First-principles data

| formula | space group | functional | result |
|---|---|---|---|
| ZnAg3Ca4 | Pmm2 | r²SCAN | ε″ (interband, 0.5 eV) 92; ε″ (interband, 0.75 eV) 39; ε″ (interband, 1 eV) 26; ε″ (interband, 1.25 eV) 19; ε″ (interband, 1.5 eV) 12; ε″ (interband, 2 eV) 9.4 |
| La3Rh2In3 | C2/m | r²SCAN | ε″ (interband, 3 eV) 13; ε″ (interband, 5 eV) 8.1 |
| OsReV6 | P4/mmm | r²SCAN | ε″ (interband, 3 eV) 25; ε″ (interband, 5 eV) 14 |
| Pd3Pt4In | I4/mmm | r²SCAN | ε″ (interband, 3 eV) 11; ε″ (interband, 5 eV) 4.6 |